Calculated properties

crystal & symmetry & case & theory & remark & result \\
\hline
monoclinic Ba4RhAsBrCl & P2/m, monoclinic & +1% [010] uniaxial strain & PBEsol & doubtful & static relative permittivity 22.7 \\
tetragonal TaVCu6Zn4 & I4/mmm, tetragonal & P = 15 GPa & PBEsol & - & average volume per atom 11.7 Å³ per atom \\
VTaCN & P31m & - & PET-OMat-S (machine-learned potential) & - & frequency of the lowest Γ-point optical mode (negative values denote imaginary frequencies) 137.2 1/cm \\
rhombohedral MgSc2SiO6 & R-3, rhombohedral & - & HSE06+BSE & - & binding energy Eb of the lowest-energy direct exciton 0.837 eV; lowest bright exciton energy 5.792 eV; n(589 nm) with excitonic effects 2.081 \\
hexagonal LuSeF & P-6m2, hexagonal & - & r2SCAN & - & static relative permittivity 18.3 \\
rhombohedral Y2CBr2 & R-3m, rhombohedral & - & HSE06+D3(BJ) & - & calculated Eg 1.57 eV \\
cubic Pb3SnO & Pm-3m, cubic & - & MACE-MPA-0 (machine-learned potential) & - & longitudinal wave velocity of the polycrystalline aggregate 3.012 km/s; S-wave velocity of the polycrystalline material 1.341 km/s; Debye temperature from elastic constants 151.9 K \\
tetragonal BeGa2SiN4 & I-42m, tetragonal & - & RPA@r2SCAN & - & ΔEf -0.94 eV/atom \\
monoclinic Rh2As2SeS & P21, monoclinic & - & HSE06 & - & highest Gamma-point phonon wavenumber of the calculated cell 379.8 1/cm; ΔH_mix relative to RhAsS (P213) and RhAsSe (P213) 12.62 meV atom⁻¹ \\
rhombohedral Ca2Pd3Si & R-3m, rhombohedral & - & r2SCAN & - & density of states N(E) averaged over approximately EF ± 0.2 eV 0.275 states/eV per atom; direction-averaged ωp 4.027 eV; intraband plasma energy for polarisation parallel to the basal plane 3.306 eV; ωp ∥ c 5.176 eV; mean ρ0 × λ over crystal directions 22.71 10⁻¹⁶ Ω m²; ρ0λ within the basal plane 30.85 10⁻¹⁶ Ω m² \\
tetragonal MoPd4 & I4/m, tetragonal & ε_biax = +2% in the (001) plane & SCAN & - & calculated Eg 0.00 eV \\
TiSi3C4 & Pmm2 & +1% biaxial strain in the (001) plane & DD-r2SCANH & - & calculated Eg 2.30 eV \\